Calculated properties

formula & space group & system & method & result & lab value \\
\hline
(100) Nb$_{3}$Os$_{2}$Ir$_{3}$ surface & P4$_{2}$/n, #86 & - & r²SCAN & E$_{surf}$ 2.91 J/m^2 & - \\
BaAgAsS$_{3}$ & P2$_{1}$/c, #14 & - & r²SCAN+rVV10 & theoretical electronic band gap 2.24 eV & - \\
orthorhombic BaCl2 & Pnma & - & HSE & theoretical smallest valence-to-conduction band separation at the same k-point 6.35 eV & - \\
Cs$_{2}$Rb$_{2}$BaSrTh$_{2}$O$_{8}$ & C2/m, #12 & carriers: holes & HSE06 with spin-orbit coupling where it matters, at 300 K & density of states effective mass of holes calculated with the HSE06 hybrid functional 2.21 m_e & - \\
KRuO$_{3}$ & Pm-3m, #221 & - & r²SCAN & density 5.35 g cm⁻³; energy relative to competing phases 69 meV atom⁻¹; cohesive energy (E$_{coh}$) 4.50 eV atom⁻¹ & - \\
Ta$_{4}$Se$_{2}$S$_{5}$ & R3, #146 & - & r²SCAN+rVV10 & enthalpy of formation -1.18 eV atom⁻¹ & - \\
(100) Mg$_{2}$CoN$_{2}$ surface & Cmme, #67 & - & r²SCAN+rVV10 & E$_{surf}$ 1.21 J/m^2 & - \\
Zn$_{2}$GaTaN$_{4}$ & Pbca, #61 & - & r²SCAN & V/N 12.4 A^3/atom & - \\
Pb$_{2}$Hf$_{2}$Ge$_{11}$O$_{30}$ & C2/m, #12 & - & HSE & theoretical fundamental gap including spin–orbit effects 2.69 eV & - \\
Rb$_{2}$NaRuBr$_{6}$ & P2$_{1}$/c, #14 & - & r²SCAN+rVV10 & V/N 30.1 A^3/atom & - \\
rhombohedral BaTiO3 & R3m & - & HSE & theoretical electronic band gap 3.96 eV & BaTiO3 (tetragonal, P4mm): band gap 3.2 eV \\
Ca$_{2}$NiPd$_{2}$ & Immm, #71 & - & r²SCAN & V/N 20.1 A^3/atom & - \\
AuScS$_{2}$ & R-3m, #166 & - & r²SCAN+rVV10 & net magnetic moment μ 0.00 μB per atom & - \\
CsNaCa$_{2}$Re$_{2}$O$_{10}$ & P4/nmm, #129 & - & r²SCAN & enthalpy of formation -2.34 eV atom⁻¹ & - \\
CaMg3Pt2Ga2 & P3m1 & - & GGA-PBEsol & V/N 19.2 A^3/atom & - \\
lanthanum orthoborate & P2$_{1}$3, #198 & - & r²SCAN & shear modulus G 16.4 GPa; Young modulus 47 GPa & - \\